Within r2SCAN+rVV10, BaP15 in P-1 (at 300 K) (remark: metallic, and in good metals electrons carry most of the heat; the lattice part leaves out scattering by electrons, so may be too high) is found to have a lattice thermal conductivity κL in the a direction of 2.4 W m⁻¹ K⁻¹, a lattice thermal conductivity along the b axis of 3.9 W m⁻¹ K⁻¹ and a c-axis phonon thermal conductivity kph of 1.4 W m⁻¹ K⁻¹. Sc3VO6 in R-3, rhombohedral was studied in PBEsol+U (remark: without LO-TO splitting), where its highest phonon wavenumber at q = 0 (without LO–TO splitting) equals 685 cm^-1. CaSF in Cmce, orthorhombic (at 600 K) was studied in r²SCAN, where its median mean free path Λ of thermal energy carriers equals 4.2 nm, its median group velocity vg of the heat carriers equals 3.2 km s⁻¹ and its median lifetime of heat-carrying phonons equals 1.1 ps. ScCoAl5 in P4/mmm, tetragonal (at 600 K) was studied in r²SCAN, where its 100 × F_cubic/F_harmonic at classical thermal displacements equals 19, its percentage of the inverse lifetime of heat-carrying phonons due to four-phonon collisions equals 10 and its tunnelling contribution as a percentage of thermal conductivity equals 4. Within r2SCAN+rVV10, Rb2S3 in Cmc2_1, orthorhombic is found to have a high-frequency edge of the phonon DOS of 466 cm^-1, a highest LO phonon frequency at Γ of 466 cm^-1, an average phonon frequency ⟨ω⟩ of 155 cm^-1, a Debye temperature from the mean phonon frequency of 298 K, a largest gap in the phonon spectrum of 198 cm^-1 and a zero-point energy of 28.9 meV atom⁻¹. Within r2SCAN+U and HSE06, LiCrP2O7 in P2_1, monoclinic (remark: signs depend on the cell's orientation) is found to have a piezoelectric coefficient d34 of 2.9 pC/N and a piezoelectric coefficient d36 of 0.2 pC/N. MgCr2O4 in Cmcm, orthorhombic (at 300 K) was studied in r2SCAN+U, where its median mean free path Λ of thermal energy carriers equals 41 nm, its median group velocity vg of the heat carriers equals 4.9 km s⁻¹ and its median lifetime of heat-carrying phonons equals 7.0 ps. Within r2SCAN+U, FePdSbO6 in P-31c, trigonal is found to have a high-frequency edge of the phonon DOS of 695 cm^-1, an average phonon frequency ⟨ω⟩ of 398 cm^-1, a Debye temperature from the mean phonon frequency of 763 K, a largest gap in the phonon spectrum of 79 cm^-1, a zero-point energy of 74.0 meV atom⁻¹ and a mass-specific isochoric heat capacity at 298 K of 0.429 kJ/(kg K).